{"compound": "free-standing (011) slab of nonpolar orthorhombic (Pbcn) ZrO2 with 8 cation layers", "system": "indexed with a = 5.0 Å, b = 5.6 Å, c = 5.2 Å, coverage of 2 H2O per 38 Å² on each surface", "method": "one-shot HSE06 on r2SCAN+rVV10 orbitals and geometries", "remark": "not checked against measurements; the Pbcn crystal isn't quite a minimum; it may have no barrier to the lower form; sensitive to the arrangement of H; only metastable; the k-mesh can miss a band edge", "E_vac − E_CBM(bulk) averaged over both faces [eV]": 1.63}
{"compound": "Pca2_1 Hf0.5Zr0.5O2 (110) slab in vacuum (8 cation layers)", "system": "spontaneous polarization along c, Hf/Zr/Hf/Zr plane sequence, top and bottom surfaces each with 3 HF added per 37 Å²", "method": "r2SCAN+rVV10", "remark": "not checked against measurements; sensitive to the arrangement of H; the k-mesh can miss a band edge", "E_vac − E_CBM(bulk) averaged over both faces [eV]": 3.32}
{"compound": "Pca2_1 HfO2 (101) slab in vacuum (8 cation layers)", "system": "polar axis along c, 1 HCl adsorbed on each surface per 36 Å² cell", "method": "one-shot HSE06 on r2SCAN+rVV10 orbitals and geometries", "remark": "not checked against measurements; it may have no barrier to the lower form; sensitive to the arrangement of H; only metastable; the k-mesh can miss a band edge", "Eea relative to the bulk conduction-band edge (positively polarised face) [eV]": 1.63, "electron affinity from the bulk CBM at the negative polar surface [eV]": 3.94}
{"compound": "a free-standing (110) film of 4 cation layers cut from rutile (P42/mnm) TiO2", "system": "2×1 cell, with 2 HF taken up on each face per 38 Å² cell", "method": "r2SCAN+rVV10", "remark": "not checked against measurements; sensitive to the arrangement of H; the k-mesh can miss a band edge", "E_vac − E_CBM(bulk) averaged over both faces [eV]": 5.00}
{"compound": "free-standing θ-Al2O3(100) slab (C2/m) with 8 cation layers", "system": "indexing cell: 11.8 × 2.9 × 5.6 Å, adsorbates: none", "method": "HSE06 on r2SCAN+rVV10 geometries", "remark": "not checked against measurements; the k-mesh can miss a band edge", "E_vac − E_CBM(bulk) averaged over both faces [eV]": 1.19}
{"compound": "a free-standing (11-20) film of 3 cation layers cut from α (corundum, R-3c) Ga2O3", "system": "indexed on a 5.0 × 5.0 × 13.4 Å cell, bare", "method": "one-shot HSE06 on r2SCAN+rVV10 orbitals and geometries", "remark": "not checked against measurements; it may have no barrier to the lower form; only metastable; the k-mesh can miss a band edge", "E_vac − E_CBM(bulk) averaged over both faces [eV]": 4.88}